Simulation summary

TASK gives an O vacancy with added OH near the interface of nitrided SiO2 on the polar faces of 4H-SiC (0.9 Å into nitrided a-SiO2 from interface 1 (Si-face 4H-SiC(0001)/SiO2)) (remark: one site in one model; a metastable level in HSE06; a lower structure may be missing; the same calculation in HSE06 missed its lab check) a Fermi level above the 4H-SiC VBM at which charge states 0 and -1 have equal formation energy of 2.31 eV.